Calculated properties

Within HSE12, ScCa2C3 (space group Immm, No. 71) (cell parameters taken from Ca2ScO3) is found to have a calculated energy gap of 0.00 eV.

Within LDA (VWN), CdTi2 (space group Fmmm, No. 69) is found to have a calculated energy gap of 0.00 eV.

Within evGW@r2SCAN, RhPSe (space group P213, No. 198) is found to have a calculated energy gap of 1.67 eV.

Li3PS3 (space group R3m, No. 160) was studied in HSE06 hybrid DFT, where its calculated energy gap equals 3.34 eV.